V_O–H complex near the a-SiO2/a-InGaZnO4 interface, model 2, distance from interface 1 into the amorphous SiO2: 5.7 Å by r²SCAN (remark: one site in one model; the passivant doesn't stay bonded at the defect; its depth differs with its charge; not checked against measurements) => E_bind of H (isolated-atom reference, positive = stable against loss of the atom), EF at the amorphous InGaZnO4 VBM 4.36 eV, detachment energy of hydrogen as a free atom when the Fermi level lies at midgap of amorphous InGaZnO4 3.60 eV